BaO3PtSr (space group #12) was studied in r2SCAN meta-GGA, where its electron-polaron mass m_pol equals 1.0 m_e.
Within r2SCAN meta-GGA, SrCa(O2)2 (space group C2) is found to have an electron-polaron mass m_pol of 4.1 m_e and a polaron mass for holes of 6.6 m_e.
Within r2SCAN meta-GGA, Ba2NbO6Tb (space group #87) is found to have an electron-polaron mass m_pol of 2.1 m_e.
Within r2SCAN meta-GGA, SrBiCuS3 (space group P21/m) is found to have an electron-polaron mass m_pol of 0.86 m_e.
Within r2SCAN meta-GGA, foordite (Nb2O6Sn) is found to have an electron-polaron mass m_pol of 5.2 m_e.
Ca3O7Ti2 (space group #44) was studied in r2SCAN meta-GGA, where its electron-polaron mass m_pol equals 2.7 m_e and its polaron mass for holes equals 4.2 m_e.
Within r2SCAN meta-GGA, ilmenite-type CuO3V (space group #148) is found to have an electron-polaron mass m_pol of 2.7 m_e.
Within r2SCAN meta-GGA, Bi2MoO6 (space group Pca21) is found to have an electron-polaron mass m_pol of 4.6 m_e and a polaron mass for holes of 11 m_e.
Ba3Y2MoO9 (space group C2/c) was studied in r2SCAN meta-GGA, where its electron-polaron mass m_pol equals 5.1 m_e.
F5RhZn (space group #15) was studied in r2SCAN meta-GGA, where its electron-polaron mass m_pol equals 4.7 m_e.
O3ScY (space group #73) was studied in r2SCAN meta-GGA, where its electron-polaron mass m_pol equals 1.6 m_e.
Er2O7Ti2 (space group #227) was studied in r2SCAN meta-GGA, where its electron-polaron mass m_pol equals 2.6 m_e.
PbTiO3 (space group P21/m) was studied in r2SCAN meta-GGA, where its electron-polaron mass m_pol equals 5.4 m_e.
Ca3GeSe4 (space group Pmm2) was studied in r2SCAN+rVV10 and r2SCAN, where its electron-polaron mass m_pol equals 0.61 m_e.
BaLaAgTeS2 (space group Cmcm) was studied in r2SCAN+rVV10 and r2SCAN, where its electron-polaron mass m_pol equals 1.8 m_e.
RbGeBr3 (space group Pna21) was studied in r2SCAN+rVV10 and r2SCAN, where its electron-polaron mass m_pol equals 0.98 m_e.
Within r2SCAN+rVV10 and r2SCAN, BiS3Sb (space group #12) is found to have an electron-polaron mass m_pol of 1.2 m_e.
chalcopyrite ZnSnN2 (space group I-42d) was studied in r2SCAN meta-GGA, where its electron-polaron mass m_pol equals 0.069 m_e.
O13Sc2Te5 (space group #2) was studied in r2SCAN+rVV10 and r2SCAN, where its electron-polaron mass m_pol equals 3.5 m_e.
Ag2SSe2Te (space group #9) was studied in r2SCAN+rVV10 and r2SCAN, where its electron-polaron mass m_pol equals 0.46 m_e.
Within r2SCAN+rVV10 and r2SCAN, C5H4O4 (space group #63) is found to have an electron-polaron mass m_pol of 12 m_e and a polaron mass for holes of 9.9 m_e.
Within r2SCAN+rVV10 and r2SCAN, Ba4SnP4 (space group P42/nmc) is found to have an electron-polaron mass m_pol of 1.2 m_e.
Ba2S4Si (space group #62) was studied in r2SCAN+rVV10 and r2SCAN, where its electron-polaron mass m_pol equals 1.9 m_e.
Sc3AlO6 (space group R-3) was studied in r2SCAN meta-GGA, where its electron-polaron mass m_pol equals 10 m_e.